According to DFT-r2SCAN, a (010) slab of orthorhombic EuRuB4 in Pbam, No. 55 has a workfunction of 3.46 eV.